Computed values

Compound & Space group & System & experimental value & Functional & Result \\
\hline
PtBe2 & Fddd & compare: mixture & - & PBEsol & V_PBEsol 10.27 Å3/atom; formation energy calculated with the PBEsol functional -0.648 eV/atom \\
Sr3Ag2Zn4Ga6 & I4/mmm & - & - & r²SCAN & ρ_calc 6.21 g cm⁻³; atomization energy per atom 2.65 eV/atom; electronic density of states at the Fermi level N(EF) 0.376 per eV per atom \\
Lu6MgNi2 & Immm & - & - & r²SCAN & ρ_calc 9.39 g cm⁻³; atomization energy per atom 4.33 eV/atom; electronic density of states at the Fermi level N(EF) 0.893 per eV per atom \\
LaAsO4 & I4_1/a & - & LaAsO4 (P21/c): formation enthalpy = -1556.9 kJ/mol (298 K) & r²SCAN & E_form -2.60 eV/atom \\